DFT results

crystal; space group; functional; remark; energy relative to the composition-weighted average of V2O5 and Nb2O5 in their P21/m forms [meV/atom]
Nb3VO10; Pm; rVV10; doubtful: the cell and its end members may not have kept one structure; 26.47
NbV3O10; Pm; r2SCAN+D3(BJ)-ATM; doubtful: the cell and its end members may not have kept one structure; 14.91